Simulation summary

hybrid DFT (HSE06) gives AgBaAs [No. 194] a computed electronic band gap of 0.65 eV.